Calculated properties

fluorite-type PtIn₂ (no grain boundaries, completely diffuse surface scattering, orientation average) was studied in r²SCAN with spin–orbit coupling + a Boltzmann size-effect model (remark: not checked against measurements; its bulk resistivity comes from a calculation that missed its lab check), where its square-wire resistivity at 295 K (5 nm wide) equals 25.3 μΩ cm, its square-wire resistivity at 295 K (10 nm wide) equals 15.7 μΩ cm, its square-wire resistivity at 295 K (20 nm wide) equals 10.9 μΩ cm and its square-wire resistivity at 295 K (50 nm wide) equals 7.98 μΩ cm.
Within harmonic transition-state theory on RPBE//rev-vdW-DF2, the dissociation of adsorbed N₂H₄ into 2 adsorbed NH₂ on Mo(110) at a Cp precoverage of 1.7 nm⁻² (in-plane cell area 1.75 nm²) (remark: any barrier to entering the layer is left out) is found to have a log10 of the reaction probability per collision from the gas (300 °C, if the layer doesn't block it) of -1.2.